DFT (r2SCAN) run on Al11O15N (P1) finished: bulk elastic modulus = 220 GPa
DFT (r2SCAN) run on DyTl3 (Pm-3m), (111) surface finished: work function = 3.80 eV
DFT (r2SCAN) run on Ti3Nb2Ga3 (P63/mcm) finished: volumetric mass density = 6.61 g cm⁻³, signed distance to the hull of all other phases (positive above) = 63 meV atom⁻¹, cohesive energy (E_coh) = 4.85 eV atom⁻¹, electronic density of states at the Fermi level N(EF) = 0.32 per eV per atom
DFT (r2SCAN) run on GdCdPb2 (P4/mmm) finished: volumetric mass density = 10.61 g cm⁻³, signed distance to the hull of all other phases (positive above) = -4 meV atom⁻¹, cohesive energy (E_coh) = 3.09 eV atom⁻¹, electronic density of states at the Fermi level N(EF) = 0.40 per eV per atom
optB86b-vdW run on Sb4Te3Se3 (Cm) finished: volumetric mass density = 6.15 g cm⁻³, signed distance to the hull of all other phases (positive above) = 1 meV atom⁻¹
the study of adsorption in HSE06+D4 (starting from r²SCAN+rVV10's structures) run on 1T-SnS2, (0001) surface plane finished: E_ads(H) from HSE06+D4 = 0.98 eV
DFT (r2SCAN) run on AuIn (Pnma, No. 62) finished: bulk elastic modulus = 85 GPa
r²SCAN+rVV10 run on Ni7GeC32O32 (R3, No. 146), without spin polarization finished: volumetric mass density = 1.97 g cm⁻³, cohesive energy (E_coh) = 5.80 eV atom⁻¹, electronic density of states at the Fermi level N(EF) = 0.31 per eV per atom
r²SCAN+rVV10 run on Th3AsN3 (R-3, No. 148) finished: cell volume per atom = 21.6 A^3/atom
DFT (r2SCAN) run on Zr5CuSb3 (P6_3/mcm, No. 193), (11-20) surface plane finished: surface energy = 1.48 J/m^2
DFT (r2SCAN) run on Nb2C (P-3m1), dilute Te solute finished: heat of solution of tellurium on the niobium sublattice = 3.35 eV, ΔH_sol(Te on Nb site) at saturation = 4.14 eV, change in supercell volume on replacing one niobium atom with tellurium = 6.0 Å3, Te–vacancy binding energy for Te on the Nb site = 1.93 eV
DFT (r2SCAN) run on Y4C7 (P21/c), interstitial He finished: single-atom helium binding energy in the host = -1.58 eV, relaxation volume of one He interstitial = 5.0 Å3, change in the cell's net magnetic moment due to a single helium interstitial = 0.00 μ_B
a hydrogen-like model (on r²SCAN's band mass) run on Cd2ZnTe2Se (Cmc2_1, No. 36), B substitutional on Cd (remark: a hydrogen-like estimate) finished: donor level below the CBM (HSE06) = 0.01 eV, depth of the deepest CTL from the closest band edge (HSE06 hybrid functional) = 0.01 eV
DFT (r2SCAN) run on SrLa2WO7 (P2_1/c, No. 14) finished: cell volume per atom = 14.2 A^3/atom
HSE06+D3 run on Na2PtS2 (Cmc2_1, No. 36) finished: ΔEf = -1.04 eV atom⁻¹
DFT-PBEsol run on La2MgCo2 (Cmmm, No. 65) finished: cell volume per atom = 23.0 A^3/atom
DFT (r2SCAN) run on W32Mo32Ni (Cm), no spin finished: cell volume per atom = 15.8 A^3/atom
the study of a defect (r²SCAN, along one configuration coordinate) run on CdGaON (Pca2_1, No. 29), C substitutional on N finished: FWHM of the defect emission band at 300 K = 0.37 eV, Huang-Rhys factor of the defect = 7.8
r²SCAN+U run on Li3FeO3 (Pnma, No. 62) finished: shear modulus = 46 GPa, Young's modulus of elasticity = 116 GPa
DFT (r2SCAN) run on ZrGe (Pnma) finished: shear modulus = 75 GPa, Young's modulus of elasticity = 190 GPa
DFT (r2SCAN) run on Ca3Au4In7 (C2/m, No. 12) finished: volumetric mass density = 8.58 g cm⁻³, signed distance to the hull of all other phases (positive above) = 21 meV atom⁻¹, cohesive energy (E_coh) = 3.20 eV atom⁻¹, electronic density of states at the Fermi level N(EF) = 0.36 per eV per atom
r²SCAN+rVV10 run on AgCu16Hg8Si7Te24S8 (Cm, No. 8), (111) surface plane finished: surface energy = 0.47 J/m^2
DFT-PBEsol run on Ni6SiB2 (Immm), interstitial N finished: single-atom nitrogen binding energy in the host = -1.98 eV, relaxation volume of one N interstitial = 7.5 Å3, change in the cell's net magnetic moment due to a single nitrogen interstitial = 0.00 μ_B
DFT-PBEsol run on Hf5Al2C3 (R-3m, No. 166) finished: ΔEf = -0.79 eV atom⁻¹
r²SCAN0 run on BaCaHf7O16 (R3, No. 146) finished: cell volume per atom = 12.4 A^3/atom
DFT (r2SCAN) run on Sc3TaN4 (Cmmm, No. 65) finished: shear modulus = 188 GPa, Young's modulus of elasticity = 450 GPa
r²SCAN+rVV10 run on Zr5SiSb3 (P6_3/mcm, No. 193), (0001) surface plane finished: work function = 3.43 eV
DFT (r2SCAN) run on Zr3Ni (Cmcm) finished: ΔEf = -0.22 eV atom⁻¹
DFT (r2SCAN) run on Ta5P6 (P6_3/mcm, No. 193), (10-13) surface plane finished: surface energy = 1.10 J/m^2
r²SCAN+U+rVV10 run on CrP3O9 (Cc, No. 9), (110) surface plane (remark: may be polar) finished: surface energy = 1.26 J/m^2
the study of doping limits (r²SCAN, against HSE06's band edges) run on Li2MgSnS4 (I-4, No. 82) finished: n-type doping limit below the conduction band minimum = 0.985 eV, VBM-referenced Fermi energy at the hole-doping limit = 1.21 eV
hybrid DFT (HSE06) run on Ag3P2O7 (Imma, No. 74) finished: calculated lowest direct bandgap = 1.27 eV, calculated band gap in the presence of spin-orbit coupling = 1.27 eV